* AlIn₇P₃As₂Sb₃ (space group Pm): PET-OMAD-S (machine-learned potential) bulk modulus 53 GPa
* CuAg₃Br₄ (space group P4̄3m): PET-MAD-S 1.6+D3(BJ) (machine-learned potential) bulk modulus 38 GPa
* ordered PtGe₀.₅Si₀.₅ (space group Pmma): PET-MAD-S 1.6 (machine-learned potential) bulk modulus 155 GPa
* ordered CdSe₀.₈Te₀.₂ (space group I4̄m2): PET-OMAD-S+D3(BJ) (machine-learned potential) bulk modulus 53 GPa
* AgInSn (space group P3m1): PBE bulk modulus 49 GPa
* MgCdO2 (space group Pm): MACE-MPA-0 (machine-learned potential) bulk modulus 94 GPa
* Sc2AlGaO6 (space group Cm): SevenNet-l3i5 (machine-learned potential) bulk modulus 154 GPa
* CeZr₃O₈ (space group Pm3̄m): r²SCAN bulk modulus 239 GPa
* InGa2Al3Sb6 (space group C2): PET-OMat-S+D3(BJ) (machine-learned potential) bulk modulus 51 GPa
* Ga3AlN3P (space group Cm): PBEsol bulk modulus 148 GPa
* YSc₃Pt₄Bi₄ (space group P4̄3m): PET-OMat-S (machine-learned potential) bulk modulus 87 GPa
* AuIn₂Sn₂ (space group Fmm2): PET-OMAD-S (machine-learned potential) (remark: doubtful) bulk modulus 54 GPa
* Zn₂GaAl₂InO₈ (space group C2/m): MACE-MPA-0+D3(BJ) (machine-learned potential) bulk modulus 175 GPa
* WMoSe₂Te₂ (space group P6̄m2): rev-vdW-DF2 bulk modulus 46 GPa
* Mg₃ScAg₄ (space group Im3̄m): PET-MAD-S 1.6 (machine-learned potential) bulk modulus 70 GPa
* B4P3N (space group P-43m): PBE bulk modulus 186 GPa